crystal; symmetry; theory; density of states N(E) averaged over approximately EF ± 0.4 eV [states/eV per atom]
orthorhombic Ni4PtLa2Sb3; C222; PBEsol; 0.741
trigonal Si11C; P3m1; r2SCAN+rVV10; 0.062